Simulation summary

rVV10 run on Zr3TaSe8 in R-3m finished: volume per atom = 25.7 Å³ per atom
GGA-PBEsol run on KLiMnO2 in C2/m, no spin finished: volume per atom = 12.6 Å³ per atom
PET-OMAD-S (machine-learned potential) run on Ti4C3Pb in R-3m finished: volume per atom = 12.6 Å³ per atom
GGA-PBEsol run on InSn in P-6m2 finished: volume per atom = 26.1 Å³ per atom